First-principles data

Within HSE, S on O's site in α-quartz SiO2 [P3221] (net spin 0 μB at charge +2 and 1 μB at charge +1) (remark: it has rearranged away from the named sites; the same atoms are lower as another defect) is found to have a mass-weighted displacement ΔQ between the charge states (+2/+1) of 8.90 amu^½ Å and a largest displacement of an atom between the charge states (+2/+1) of 0.75 Å.
Within PBEsol + Landauer transport, C at the coherent twin boundary of a Σ3 (111)[1$\bar{1}$0] symmetric tilt bicrystal of fcc Cu (interstitial segregant, 3.01 atoms/nm² of boundary) (remark: the same calculation in r2SCAN missed its lab check on pure metals' clean boundaries; the solute hardly binds there; the solute's site lies off the boundary plane) is found to have a specific resistance added to the clean boundary's of 0.35 fΩ m², a specific resistance of 0.379 fΩ m², a mean electron reflection probability of 29.7 % and a Landauer conductance per area of 0.7828 ×10¹⁵ S/m².
Within HSE06-D3(BJ)//r2SCAN+rVV10, the etch step (*Ge)2(*GeH)SiH + HF(g) → (*Ge)(*GeH)SiHF + *GeH (HF breaking the Si-Ge back bond) on H-terminated Si$_{0.5}$Ge$_{0.5}$(100)-(2×1) with one H per dimer atom (central Si with r(Si–H) = 1.49 Å and r(Si–Ge) = 2.38, 2.39, 2.45 Å before reaction, scissile bond 2.39 Å, A$_{cell}$ = 1.22 nm²) (remark: r2SCAN+rVV10 missed its lab check on barriers; one random arrangement of the alloy) is found to have an activation barrier (from the adsorbed state) of 1.70 eV, a transition-state energy (relative to the separated reactants) of 1.51 eV, a reverse barrier of 1.82 eV and an overall barrier (largest rise from any state to a later one) of 1.70 eV.
Within r²SCAN, a regular indium–oxygen bond near the interface of amorphous SiO$_{2}$ deposited on amorphous InGaZnO$_{4}$ (model 2) (0.4 Å into the amorphous SiO2 from interface 1, total charge 0, reaction: among the atoms of In-O + H2, a step that breaks H-H and forms In-H and O-H) (remark: one path at one site in one model; not checked against measurements) is found to have a reaction energy (final less initial state) of 1.35 eV.
Within RPBE ΔSCF on r2SCAN+rVV10 geometries, a C atom (in C4H12N2Si; bonded to 3 H and N; C-N 1.46 Å; one of 2 alike) of reacted SiH2(NMe2)2 (split into C4H12N2Si (on O and Ru) and 2 × H (on Ru)) on (0001) face of ruthenium with 25% of its hcp hollows filled by oxygen in a 2×2 superstructure (adsorbate coverage of 0.99 per nm²) (remark: not checked against measurements; other products may be lower; the hole is probably overscreened in this small cell) is found to have a core-level C 1s binding-energy shift (relative to C bonded to 3 H and N in gaseous SiH2(NMe2)2, after adding the adsorbate-free surface's work function) of -0.69 eV.
a free-standing (100) film of 6 cation layers cut from non-polar orthorhombic (Pbcn) HfO2 (indexed on a 4.9 × 5.7 × 5.2 Å cell, at +1.5% biaxial strain, bare) was studied in one-shot HSE06 on r2SCAN+rVV10 orbitals and geometries (remark: not checked against measurements; the k-mesh can miss a band edge), where its electron affinity (from the bulk band edge, mean of both faces) equals 2.50 eV.
a slab model of the orthorhombic Pca21 ZrO$_{2}$ (001) surface (free-standing, 6 cation layers) (polar axis along c, 1×2 cell, F⁻ adsorption on the positive face and F-for-O substitution on the negative face, 1 of each per 53 Å² cell) was studied in r2SCAN+rVV10 (remark: not checked against measurements), where its energy of the crystal that it was cut from relative to the bulk monoclinic (P21/c) phase equals 34.8 meV per cation and its vacuum level at the polarization's positive face minus that at its negative face equals 0.45 eV.
Within transition-state theory on r2SCAN+rVV10, a single copper adatom on Mo(110) whose surface layer is a quarter Ni (remark: not checked against measurements; the program warned about an electronic state; the added element's arrangement is assumed) is found to have a rate per path of hopping in the easiest direction (25 °C) of 820 s⁻¹, a rate per path of hopping in the easiest direction (100 °C) of 67000 s⁻¹, a rate per path of hopping in the easiest direction (250 °C) of 1e+07 s⁻¹ and a rate per path of hopping in the easiest direction (400 °C) of 1.7e+08 s⁻¹.
Within binary-encounter-Bethe (BEB) theory on Hartree-Fock orbitals with an ωB97M-V threshold, gaseous Si(nBu)F3 (name: butyltrifluorosilane) (remark: not checked against measurements) is found to have a peak total electron-impact ionization cross section of 14.6 Å² and an electron energy at the peak of the ionization cross section of 90 eV.
An O atom (bonded to 1 In, 2 Ga and 1 Zn at 1.85 to 2.17 Å) in amorphous phase of InGaZnO$_{4}$ (270 K/ps quench) (non-defective cell, melt-quench realization 3) was studied in LAK on r2SCAN geometries (remark: such values missed their lab check; a learned potential made the glass), where its quadrupole coupling C_Q of ¹⁷O equals 1.91 MHz.
Within r2SCAN+rVV10, cubic rocksalt (B1) GaN with 50% erbium substitution on the cation sublattice (stress-free, Ga$_{24}$Er$_{24}$N$_{48}$ SQS supercell, one configuration) (remark: the same calculation in HSE06 missed its lab check; 4f levels left out) is found to have a calculated band gap (counting any defect levels) of 1.7 eV.
The initial uptake of MoCl5 after the inhibitor 1-octanethiol (100 Pa; a full layer wherever it stays) on bare Mo(110) surface relative to amorphous SiO$_{2}$ with 4.1 OH nm⁻² (precursor gas at 10 Pa) was studied in transition-state theory on rev-vdW-DF2//r2SCAN+rVV10 (no better than guessing on published processes) (remark: this method missed its lab check on sticking probabilities; first steps on ideal surfaces, not a film's selectivity; one patch of a glass that a learned potential made; the slab has a lower form; this approach missed its lab check on selectivity; uptake on Mo(110) is rough; uptake on SiO2 may be too low), where its log10 of the uptake rate on Mo(110) over that on SiO2 (250 °C) equals -25.2, its log10 of the uptake rate on Mo(110) over that on SiO2 (400 °C) equals -19.6 and its log10 of the uptake rate on Mo(110) over that on SiO2 (550 °C) equals -16.0.
Within RPBE, a Nb$_\text{Co}$ center in CoSi [P2$_{1}$3] (remark: it's magnetic in only some functionals) is found to have a local magnetic moment of the Nb defect atom along the cell's of 0.00 μB.
Within r2SCAN+rVV10, the etch step (*C)3Si(OH) + HF(g) + HF(g) → (*C)2SiF(OH) + *CH + HF(g) (HF breaking the Si-C back bond, with a second HF as the proton's relay) on (0001)-oriented 4H-SiC whose topmost Si atoms each carry one OH (lateral cell size: 0.98 nm²) (remark: on the hexagonally stacked one of this polytype's two terraces) is found to have a zero-point correction to the activation barrier (from the adsorbed state) of -0.03 eV, a zero-point correction to the transition-state energy (relative to the separated reactants) of 0.13 eV, a zero-point correction to the co-adsorption energy of both molecules before reaction of 0.16 eV and a zero-point correction to the reaction energy (from the separated reactants to the separated products) of 0.11 eV.
Within LAK on r2SCAN geometries, an In atom (neighbours O at 2.16, 2.18, 2.20, 2.20, 2.22 and 2.30 Å; nearest metal In at 3.18 Å; 5.02 Å from the defect) at an O vacancy holding one H (charge 0; as H on metal; the missing O was bonded to 3 In and 1 Ga; nearest metals Zn at 1.7 Å, Ga at 1.8 Å, In at 2.5 Å, Zn at 2.9 Å and Zn at 3.5 Å) in amorphous mixed oxide of indium, gallium and zinc in the atomic proportions 3:1:2 (remark: a learned potential made the glass; this form is never the stable one in HSE06) is found to have a net s spin on the atom (in its PAW sphere) of 0.006 electrons, a net p spin on the atom (in its PAW sphere) of 0.004 electrons and a net d spin on the atom (in its PAW sphere) of 0.001 electrons.
an isolated pair of neutral C and In atoms (lowest electronic state found, relative to the separate atoms) was studied in scalar-relativistic PBE0 (remark: not checked against measurements), where its interaction energy (1.6 Å apart) equals 1.233 eV, its interaction energy (1.8 Å apart) equals -1.637 eV and its interaction energy (2 Å apart) equals -2.730 eV.